First-principles data

(11-20)-oriented hexagonal Ti4GaSn surface in P-6m2, hexagonal, 6.9 Å film by HSE06 => work function 4.40 eV
rhombohedral Na2ZrTeO6 in R-3, rhombohedral, vanadium-on-Zr substitution, 1 in 4 by DD-RSH-CAM => computed gap between filled and empty levels 5.030 eV, net spin moment of the cell 1 μB, largest spin moment on one atom 0.996 μB